Calculated properties

baddeleyite (ZrO2), Cl_{O}–Vac_{O} center, charge +2, spin 1/2, on the O site with 3 Zr at a mean 2.09 Å and the O site with 3 Zr at a mean 2.09 Å, about C1 symmetry, nucleus: Zr with 5 O at 2.02 to 2.14 Å and 1 Cl at 2.43 Å, 3.61 Å from the atom with the most spin / DD-PBE0 on HSE06 geometries (remark: hardly checked against measurements for such a metal; the orbital term is left out, and may be large; the isotropic part lacks core polarization) / axial hyperfine parameter b of ⁹¹Zr (defined by A∥ = a + 2b) -6.68 MHz